First-principles data

When BiYO3 in R3c, rhombohedral is calculated with r²SCAN (remark: signs depend on the cell's orientation), the electronic contribution to the electro-optic coefficient r33 is -1.10 pm/V, the electronic contribution to the electro-optic coefficient r13 is -1.31 pm/V, the electronic contribution to the electro-optic coefficient r51 is -1.35 pm/V and the electronic contribution to the electro-optic coefficient r22 is -0.62 pm/V.
When CsKCl2O8 in R-3m, rhombohedral is calculated with r²SCAN, the frequency of the strongest IR mode is 1093 cm^-1, the highest infrared intensity among the vibrational modes is 2462 km/mol, the total infrared intensity is 4145 km/mol and the largest ωLO among the polar modes is 1178 cm^-1.
We ran HSE06 + SOC on AuScSi in P-6m2, hexagonal and found that its Sa (undoped, 300 K) is 8 μV/K, its Sa (undoped, 600 K) is 13 μV/K, its Sa (undoped, 900 K) is 22 μV/K, its thermopower S (undoped, c direction, 300 K) is -38 μV/K, its thermopower S (undoped, c direction, 600 K) is -64 μV/K and its thermopower S (undoped, c direction, 900 K) is -67 μV/K.
We ran HSE06 + SOC on hole carriers in Ca3AsN in Pm-3m, cubic and found that its max. power factor/τ (Seebeck magnitude ≥ 100 μV/K, T = 300 K) is 3.9 ×10¹⁰ W/(m K² s) and its max. power factor/τ (Seebeck magnitude ≥ 100 μV/K, T = 600 K) is 15 ×10¹⁰ W/(m K² s).